methyl-terminated amorphous SiO<sub>2</sub> with residual OH (2.8 Si-CH<sub>3</sub> and 1.4 OH per nm²), a model of SiOCH, reaction OH* + AcOH → OAc* + H2O (AcOH = acetic acid), A = 1.45 nm² per cell by optB88-vdW//r2SCAN+rVV10 (remark: r2SCAN+rVV10 missed its lab check on barriers; a lower, reacted state exists; one patch of a glass that a learned potential made; the slab may have a lower form) -> barrier height measured from the adsorbed state 0.92 eV
a-SiN:H ([H] = 20 at.%, cell composition Si<sub>44</sub>N<sub>62</sub>H<sub>26</sub>), reaction Si-H + HF → Si-F + H2 of one molecule with one Si-H bond, for the bond with the lowest-energy transition state found by r2SCAN+rVV10 (remark: barely checked against measurements; the glass is a bond-switching model; probably about 0.2 eV too low, to judge by coupled cluster on molecules) -> energy barrier relative to the most stable pre-reaction complex at the bond 1.27 eV